Computed values

Sr5Nb4O15 (P-3c1) by Boltzmann equation in r2SCAN → share of the lattice thermal conductivity that is tunnelling between modes at 300 K by the Boltzmann equation in r2SCAN 37.85 %, mean width of the phonons, as a share of their frequency, in r2SCAN at 300 K 3.7 %